Calculated properties

formula; symmetry; functional; strongest infrared line in HSE06 [cm⁻¹]; strength of the strongest infrared line in HSE06 [km/mol per formula unit]; strength per volume of all the infrared lines in HSE06 [km/mol per Å³]; share of the strongest infrared line in the strength of all, in HSE06 [%]; highest vibration at Γ, without the longitudinal shift, in HSE06 [cm⁻¹]
tetragonal Ba₃Fe₂O₆; No. 139; hybrid DFT (HSE06); 233; 5781; 53.14; 64; 619